| Crystal | Symmetry | System | Theory | Result |
|---|---|---|---|---|
| corundum (alumina) | - | zinc–yttrium complex (ZnAl–YAl), net charge +1, spin quantum number 1, approx. C1 local symmetry | HSE | spin population summed over all Al atoms -0.04 electrons; spin population summed over all O atoms 2.01 electrons; spin population summed over all Y atoms 0.01 electrons; spin population summed over all Zn atoms 0.02 electrons |
| wurtzite AlN | P63mc | B on Al's site next to Mg on Al's site, charge +1, spin 1, about Cs symmetry | DD-PBE0 on HSE06 geometries | spin population summed over all Al atoms 0.01 electrons; spin population summed over all B atoms 0.00 electrons; spin population summed over all Mg atoms 0.02 electrons; spin population summed over all N atoms 1.97 electrons |